Calculated properties

Crystal, Space group, Case, Functional, Remark, Result
Pt3S2Se2Te2, P3m1, +3% uniaxial strain along [11-20], r2SCAN+rVV10, -, mean atomic volume 21.4 Å³/atom
La2Pt2SiGe3, Amm2, +3% uniaxial strain parallel to [001], GGA-PBEsol, doubtful, energy difference ΔE with respect to the unstrained lattice 5.913 meV atom⁻¹
Nb3VPt4Si4, Pm, -, MS0, doubtful: it includes the strain energy of another functional's geometry, ΔEf -0.78 eV/atom
V2Pt2Se5Te3, P3m1, -, r2SCAN+rVV10, -, mean atomic volume 22.9 Å³/atom
1T-tantalum(IV) sulfide, -, -, mTASK, -, electronic DOS in a window of about ±0.2 eV centered on the Fermi energy 0.435 states/eV per atom; average vF 6.037 10⁵ m/s
Li8Ag, I4/mmm, -, GGA-PBEsol, -, optical reflectivity at a wavelength of 589 nm 92.54 %; refractive index at 589 nm 0.207; extinction coefficient k at 589 nm 3.104; refractive index at 193 nm 0.535; extinction coefficient k at 193 nm 0.963
ferrous sulfide (FeS), P63/mmc, -, WC, -, electronic DOS in a window of about ±0.2 eV centered on the Fermi energy 1.042 states/eV per atom; average vF 2.559 10⁵ m/s
ZnN6, C2, at 2 GPa, GGA-PBEsol, -, onset energy of strong light absorption (abs. coeff. 10/μm) 3.775 eV; optical reflectivity at a wavelength of 589 nm 14.51 %; refractive index at 589 nm 2.231; extinction coefficient k at 589 nm 0.000; refractive index at 193 nm 0.883; extinction coefficient k at 193 nm 1.826
Sr3PbCu2O6, P-1, P-1 order with 39% unlike pairs, HSE12s, doubtful: the cell isn't fully relaxed, calculated bandgap 1.53 eV
BeMg2SeTe2, Imm2, biaxially strained by +1.2% in the (010) plane, r²SCAN, -, mean atomic volume 27.7 Å³/atom
Ti4Mn3Rh, P4/mmm, -4.5% uniaxial strain parallel to [110], MACE-MPA-0 (machine-learned potential), -, energy difference ΔE with respect to the unstrained lattice 14.93 meV atom⁻¹; tension-positive uniaxial stress -7.670 GPa
Y4CGe2, I4/mmm, -, SevenNet-l3i5 (machine-learned potential), -, ΔEf -0.68 eV/atom
Ga2PAs, Cm, biaxially strained by +3% in the (010) plane, PET-OMat-S (machine-learned potential), -, mean atomic volume 23.3 Å³/atom
ScFeSb, P63mc, ferromagnetic, SOGGA, -, ΔEf -0.50 eV/atom
GaBSb2, R3m, on the lattice of InBSb2, GGA-PBEsol, -, electronic DOS in a window of about ±0.2 eV centered on the Fermi energy 0.116 states/eV per atom
Nb7Ni, R-3m, -, TASK, -, electronic DOS in a window of about ±0.4 eV centered on the Fermi energy 0.882 states/eV per atom
InAl2As3, Cm, Cm-type ordering, GGA-PBEsol, -, ΔEf -0.35 eV/atom
CrTi2Te4, C2/m, spins 120° spiral, LDA, -, calculated bandgap 0.00 eV
FeSnAl, I4mm, -, r2SCAN+SOC, -, calculated bandgap 0.00 eV
NbSnPtS6, P3m1, -, MS-PBEl, -, electronic DOS in a window of about ±0.2 eV centered on the Fermi energy 0.255 states/eV per atom
Bi2ScS4Cl, C2/m, at 1.5 GPa, GGA-PBEsol, -, electron effective mass 0.26 mₑ
Y2FeC, Immm, ferromagnetic (110) planes stacked antiferromagnetically, GGA-PBEsol, -, electronic DOS in a window of about ±0.4 eV centered on the Fermi energy 0.848 states/eV per atom; maximum local spin moment 1.235 μB; ΔE relative to the FM-initialized calculation -8.21 meV per Fe atom
C10H10O4Te2, P-1, -, LDA, -, calculated smallest direct gap 2.528 eV
La2Rh4NiAs3, P-4m2, -, r²SCAN, -, calculated bandgap 0.00 eV
K2Hf2O5, C2/m, -, MACE-MPA-0 (machine-learned potential), -, mean atomic volume 18.7 Å³/atom
HgBi2O4, C2/m, -, r2SCAN+rVV10, doubtful: it relaxed to a cell whose proportions differ from the given one's by over 8%, electron effective mass 0.83 mₑ
Co5Al6, Immm, +0.8% uniaxial strain parallel to [100], HSE, -, electronic DOS in a window of about ±0.4 eV centered on the Fermi energy 0.252 states/eV per atom; energy difference ΔE with respect to the unstrained lattice 0.795 meV atom⁻¹; tension-positive uniaxial stress 2.620 GPa
InSnBi, I4mm, -, PBEsol+D3, -, electronic DOS in a window of about ±0.2 eV centered on the Fermi energy 0.541 states/eV per atom; average vF 10.24 10⁵ m/s
MnFe2Pd2Ni7, Pmm2, -, vdW-DF, -, electronic DOS in a window of about ±0.4 eV centered on the Fermi energy 0.804 states/eV per atom; spin polarization near the Fermi level -44.90 %; maximum local spin moment 3.445 μB
Sr2AgSb, Fm-3m, -, WC, -, B0 39 GPa
MgZn3Cd6S2Te8, P1, -, HSE, -, calculated smallest direct gap 1.579 eV
CaPt2GaPb, P4/nmm, biaxially strained by -0.8% in the (001) plane, PET-MAD-S 1.6 (machine-learned potential), -, mean atomic volume 21.2 Å³/atom